DFT results

elementary step NH2NH* + * → NH2N* + H* on Ru(10-11) | optB88-vdW//rev-vdW-DF2 (remark: not checked against measurements) | ΔE of reaction with adsorbates at infinite separation: -0.05 eV
amorphous InGaZnO4 of low density (4.75 g/cm³), O atom (bonded to 2 In and 1 Zn; to 3 In without the defect; 3.31 Å from the defect) at interstitial H (charge -1; as a hydroxyl; nearest metals Ga at 2.5 Å, Zn at 2.7 Å, In at 2.8 Å, In at 3.1 Å and In at 3.1 Å) | HSE06 on r2SCAN geometries (remark: such values missed their lab check; a learned potential made the glass; metals trap two of the electrons, and in HSE06 such forms are almost never as stable as charge +1; includes a lasting rearrangement of the glass) | ¹⁷O NMR quadrupolar coupling parameter C_Q: 4.35 MHz
B at the coincidence interface of Mo(110) with O-terminated α-quartz SiO2(0001), most stable interstitial site, one solute atom per 1.19 nm², matched at 17:6 surface cells, rotated by 4.7°, SiO2 strained by -0.9% and -4.3% | r2SCAN (remark: not checked against measurements; an idealized interface, with no sites tried inside the SiO2; the partner has distorted) | segregation energy from interstitial solution in bulk molybdenum (negative when the solute is bound): -1.91 eV
non-crystalline In–Ga–Zn oxide with [In]:[Ga]:[Zn] = 2:1:1, O atom (bonded to 1 In and 2 Ga; 1.97 Å from the defect) at interstitial H (charge -1; as a hydroxyl; nearest metals Zn at 2.5 Å, Zn at 2.6 Å, Ga at 2.7 Å, In at 2.8 Å and Ga at 3.0 Å) | HSE06 on r2SCAN geometries (remark: such values missed their lab check; a learned potential made the glass; the structure isn't a minimum in HSE06; metals trap two of the electrons, and in HSE06 such forms are almost never as stable as charge +1; includes a lasting rearrangement of the glass) | ¹⁷O NMR quadrupolar coupling parameter C_Q: 4.53 MHz
MgO (Fm-3m), interstitial H, charge 0, spin 1/2, about Td symmetry | PBEsol on HSE06 geometries (remark: this charge is never the stable one) | net spin magnetization summed over all H sites: 0.46 electrons | net spin magnetization summed over all Mg sites: 0.05 electrons | net spin magnetization summed over all O sites: 0.49 electrons
free-standing monolayer TiS3 | r2SCAN+rVV10 (remark: such values missed their lab check) | E_V relative to E_vac: -5.59 eV
dimerized Si(100)-(2×1) with one terminal Si-F bond per dimer atom, etch step (*Si)SiF3 + H2O(g) → *SiH + SiF3(OH)(g) (H2O breaking the last Si-Si back bond; once the site has reacted with 2 F2), supercell cross-section 1.18 nm² | HSE06-D3(BJ)//r2SCAN+rVV10 with a CCSD(T) cluster correction (remark: r2SCAN+rVV10 missed its lab check on barriers; a higher saddle may lie on the way; the saddle covers only a later part of the step) | barrier height ΔE‡ above the adsorbed pre-reaction complex: 0.68 eV | barrier height relative to the separated reactants: 0.37 eV | ΔE_overall (maximum of later-state minus earlier-state energy, incl. desorption): 0.68 eV
SiPh(OMe)3 adsorbed on amorphous SiO2 with 4.1 F per nm², not dissociated, surface concentration 0.69E14 cm-2 | r2SCAN+rVV10 (remark: not checked against measurements; one small patch, and a learned potential made the glass; the surface is metastable, as it has a lower form) | ΔE_ads (negative means binding): -0.89 eV
an isolated pair of neutral Xe and Pt atoms, lowest electronic state found, head-on collision, by centre-of-mass energy | scalar-relativistic CCSD(T) (remark: not checked against measurements) | closest-approach distance at 300 eV: 1.034 Å | closest-approach distance at 1000 eV: 0.774 Å | closest-approach distance at 3000 eV: 0.569 Å
aqueous Si-N scission with F⁻ as the etching species (Si(OH)3-N(CH3)2 cluster for SiCN), 3 additional explicit water molecules, 1 M etchant, associative mechanism | PBE0-D3(BJ)/SMD//B3LYP-D4 (remark: this method missed its lab check; ωB97M-V's Si-N barriers are far below those from measured etch rates) | Gibbs free energy barrier at 25 °C (largest rise from the reactants or any preceding minimum): 54.4 kJ mol⁻¹ | base-10 logarithm of the per-bond Eyring rate in s⁻¹ at 25 °C and an etchant concentration of 1 mol L⁻¹: 3.3
gas-phase reaction PMe2(NH2) → PMe2 + NH2 | a collision-limit estimate on r2SCAN-D4//PBE0-D3(BJ) (remark: not checked against measurements) | upper bound on log10(k∞/s⁻¹) at 200 °C: -16.3 | upper bound on log10(k∞/s⁻¹) at 300 °C: -10.3 | upper bound on log10(k∞/s⁻¹) at 400 °C: -6.1
amorphous TiO2 with 4.1 OH per nm², reaction [C6H6N]* + Ti(NMe2)4 → NMe2* + [C6H6N]Ti(NMe2)3 (Ti(NMe2)4 = tetrakis(dimethylamido)titanium) at a full inhibitor layer of aniline (bound by aniline + OH* → C6H6N* + H2O; 2.7 per nm²), less one molecule per cell,, 1.46 nm² cell, gas at 10 Pa | transition-state theory on r2SCAN+rVV10 (remark: not checked against measurements; no saddle was found; one patch of a glass that a learned potential made; the products lie above the transition state; with estimated vibrations) | log10 of the site-normalised net rate (s⁻¹) at 150 °C, parallel reactions not considered: 2.2 | log10 of the site-normalised net rate (s⁻¹) at 250 °C, parallel reactions not considered: 3.2 | log10 of the site-normalised net rate (s⁻¹) at 350 °C, parallel reactions not considered: 3.1
amorphous Si3N4 surface with 4.3 NH2 nm⁻² and 4.3 NH nm⁻², reaction NH2* + phenol → OPh* + NH3, 1.16 nm² slab cell, gas phase at 10 Pa | transition-state theory on ωB97M-V//r2SCAN+rVV10 (remark: r2SCAN+rVV10 missed its lab check on sticking probabilities; its edge-sharing tetrahedra may be unusually reactive; one patch of a glass that a learned potential made; the slab has a lower form; with estimated vibrations) | log10 of the site-normalised net rate (s⁻¹) at 150 °C, parallel reactions not considered: -4.4 | log10 of the site-normalised net rate (s⁻¹) at 250 °C, parallel reactions not considered: -3.8 | log10 of the site-normalised net rate (s⁻¹) at 350 °C, parallel reactions not considered: -3.4 | log10 of the site-normalised net rate (s⁻¹) at 450 °C, parallel reactions not considered: -3.1
In2O3 (Ia-3) with Ga on 3.12% of the In sites (9.5×10²⁰ cm⁻³), periodic array of neutral dopants, site beside 6 O, at the undoped r2SCAN lattice, site symmetry -3, no spin-orbit coupling | LAK on r2SCAN geometries (remark: not checked against measurements; another form is close in energy, and other methods may prefer it) | number of mobile carriers per dopant in the bands of the host: 0.00
clean Cu(111) single-crystal surface, ordered monolayer of the phosphonic acid C12H24F3O3P (R-PO(OH)2 → RPO3H* + ½ H2, R = 12,12,12-trifluorododecyl), molecules packed at 3.04 per nm², 1 to a cell | rev-vdW-DF2 (remark: this kind of calculation missed its lab check; such tilts were far too large) | off-normal tilt of the molecular chains: 58 °
elementary step Al(CH3)3Cl* + * → Al(CH3)3* + Cl* on W(110) | rev-vdW-DF2 (remark: the barrier may be far too high, as the path may not begin at the reactant's lowest pose; further bonds break past the saddle) | d_TS(Al-Cl), breaking bond: 3.21 Å | abs(ν_imag) at the TS, rigid slab: 58 cm^-1 | q_Bader(ads) at the TS: -0.66 e | zero-point energy contribution to the forward activation barrier: -0.01 eV
non-crystalline In–Ga–Zn oxide with [In]:[Ga]:[Zn] = 3:1:1, O atom (bonded to 4 Zn; 2.81 Å from the defect) at an O vacancy holding two H (charge 0; as two H on metals; the missing O was bonded to 1 In and 3 Zn; nearest metals Zn at 1.9 Å, Zn at 2.1 Å, In at 2.1 Å, Zn at 2.8 Å and Zn at 3.3 Å) | HSE06 on r2SCAN geometries (remark: such values missed their lab check; a learned potential made the glass) | ¹⁷O NMR quadrupolar coupling parameter C_Q: 0.66 MHz
monoclinic hafnium oxide, Os dopant on a Hf site, net magnetization 3 μB (q = +1), 2 μB (q = 0) | DD-r2SCAN (remark: such values missed their lab check) | reorganization energy in charge state +1, from the optimized geometry of charge state 0: 0.87 eV | electron–phonon coupling strength (Huang–Rhys factor) in charge state +1, from the geometry of charge state 0: 17 | effective vibrational energy ħΩ of the charge +1 state along the +1/0 configuration coordinate: 44 meV | reorganization energy in charge state 0, from the optimized geometry of charge state +1: 0.88 eV | electron–phonon coupling strength (Huang–Rhys factor) in charge state 0, from the geometry of charge state +1: 17 | effective vibrational energy ħΩ of the charge 0 state along the +1/0 configuration coordinate: 44 meV
wurtzite AlN co-doped with Zn (4.17% of cation sites) and V (2.08% of cation sites), no applied stress, one SQS realization with cell contents Al45Zn2VN48, uniformly poled (one domain) | PBEsol (remark: not checked against measurements) | second-order elastic constant C11: 365 GPa | second-order elastic constant C12: 136 GPa | second-order elastic constant C13: 109 GPa | second-order elastic constant C33: 339 GPa | second-order elastic constant C44: 106 GPa
bare Mo(110), reaction [O]* + Mo(CO)6 → [O]Mo(CO)5* + CO at a full inhibitor layer of butanoic acid (bound by nPrCOOH → C4H7O* + O* + ½ H2; 3.9 per nm²), 1.54 nm² cell, gas at 10 Pa | transition-state theory on r2SCAN+rVV10 (remark: not checked against measurements; an unconfirmed saddle; the separated products may be too high; with estimated vibrations) | log10 of the site-normalised net rate (s⁻¹) at 150 °C, parallel reactions not considered: -16.4 | log10 of the site-normalised net rate (s⁻¹) at 250 °C, parallel reactions not considered: -14.0 | log10 of the site-normalised net rate (s⁻¹) at 350 °C, parallel reactions not considered: -12.3
a-Al2O3 surface terminated by OH (7.2 nm⁻²), with Ru(PhEt)(Et-chd) anchored through Ru to the O of a surface O-H group whose H has moved to the Et-chd ligand, reaction Ru(PhEt)(Et-chd·H)* + H2 → RuH(PhEt)(Et-chd·H)* + H* (with that H on an atom that held the fragment), simulation cell cross-section 1.11 nm² | r2SCAN+rVV10 (remark: not checked against measurements; a product has no bond to the surface, and might desorb; one patch of a glass that a learned potential made; other bonds change too; the reference surface relaxed to a lower form; the slab has a lower form; the surface rearranged as it relaxed) | adsorbed-product state energy with respect to the isolated reactants: -1.13 eV
Ba-doped, O-deficient tetragonal HfO2 (P42/nmc) with Ba on 3.12% of cation sites and compensating vacancies on 1.56% of O sites, no applied stress, one SQS realization with cell contents Hf31BaO63 | LDA (remark: the same calculation in r2SCAN+rVV10 missed its lab check; the tetragonal cell is distorted, and is tetragonal only on average) | energy relative to the polar orthorhombic Pca2_1 phase: 43.8 meV per formula unit
oxygen vacancy in a TiN(001)/a-Ta2O5/TiN(001) electrode stack, amorphous Ta2O5 region, 3.9 Å away from the last atomic plane of the electrode at interface 1, bonded to 2×Ta, 8.6×10¹³ cm⁻² | LAK (remark: one site in one model) | defect-induced gain in Bader electrons of the electrode: 0.02
amorphous In-Ga-Zn oxide (In:Ga:Zn = 1:3:6), H atom (neighbours In at 1.76 Å (which has 4 O), Zn at 1.91 Å (4 O); nearest O at 2.34 and 2.77 Å) at an O vacancy holding one H (charge 0; as H on metal; the missing O was bonded to 1 In and 2 Zn; nearest metals Zn at 1.8 Å, In at 2.2 Å, Zn at 2.5 Å, Zn at 2.8 Å and Zn at 3.0 Å) | HSE06 on r2SCAN geometries (remark: a learned potential made the glass; it may ionize in a larger cell; this form is never the stable one in HSE06) | local s spin magnetization inside the PAW sphere: 0.002 electrons